| Formula | System | Method | Remark | Result |
|---|---|---|---|---|
| a free-standing (011) film of 8 cation layers cut from non-polar orthorhombic (Pbcn) Hf0.5Zr0.5O2 | indexed on a 4.9 × 5.7 × 5.2 Å cell, Hf and Zr in alternate planes, bare | r2SCAN+rVV10 | not checked against measurements; the k-mesh can miss a band edge | electron affinity (from the bulk band edge, face with the higher vacuum level) 2.80 eV; electron affinity (from the bulk band edge, face with the lower vacuum level) 2.53 eV |
| T-phase (P42/nmc) ZrO2 (001) film with 6 layers of metal ions and vacuum on both sides | 1 oxygen per 26 Å² of each face exchanged for 2 chlorine apiece, indices for lattice parameters 3.6, 3.6 and 5.2 Å | one-shot HSE06 on r2SCAN+rVV10 orbitals and geometries | not checked against measurements; it may have no barrier to the lower form; only metastable; the k-mesh can miss a band edge | electron affinity (from the bulk band edge, mean of both faces) 4.34 eV |
| free-standing HfO2 slab (parent phase: polar orthorhombic Pca21, orientation: (111), cation layers: 5) | polar along c, each face carrying 1 × 2 F in place of 1 O per 45 Å² | r2SCAN+rVV10 | not checked against measurements; the k-mesh can miss a band edge | electron affinity (from the bulk band edge, polarization's positive face) 1.83 eV; electron affinity (from the bulk band edge, polarization's negative face) 4.17 eV |